Computed values

* zircon-type ZrSiO4, Al_{Si}–V_{O} pair, charge +1: r2SCAN (remark: such values missed their lab check, which had only other elements) initial-state Zr 3d binding-energy shift from the perfect crystal (one atom 2.8 Å from the defect's centre) 0.34 eV, initial-state Zr 3d binding-energy shift from the perfect crystal (one atom 3.3 Å from the defect's centre) 0.07 eV, initial-state Zr 3d binding-energy shift from the perfect crystal (one atom 3.5 Å from the defect's centre) 0.53 eV